DFT results

Q: What does r2SCAN+U give for K2LiCoF6 (space group Immm)?
A: The elastic tensor component C11 is 102 GPa, the elastic tensor component C12 is 21.9 GPa, the elastic tensor component C13 is 41.1 GPa, the elastic tensor component C22 is 101 GPa, the elastic tensor component C23 is 43.2 GPa and the elastic tensor component C33 is 85.5 GPa.

Q: What does r2SCAN+rVV10 give for BiSb2Te3 (space group P-3m1)?
A: The interband imaginary permittivity ε″ at 3 eV is 15 and the interband imaginary permittivity ε″ at 5 eV is 2.8.

Task: estimate the r2SCAN result for SrAu2ZnGa (space group No. 119).
Answer: shear modulus of elasticity 16.3 GPa, Young modulus 45.7 GPa, Poisson's ratio (μ) 0.40, density ρ 9.50 g/cm^3, modulus of hydrostatic compression 73.7 GPa and elastic anisotropy index Aᵁ 0.88

Task: estimate the r2SCAN result for Bi6Ti3RuO18 (space group No. 1).
Answer: electric field gradient V_zz at Ru 3.29 ×10²¹ V/m², η of the EFG at Ru 0.63, size of the Ru NMR quadrupolar coupling C_Q 36.6 MHz and highest-frequency Ru NQR line 10.3 MHz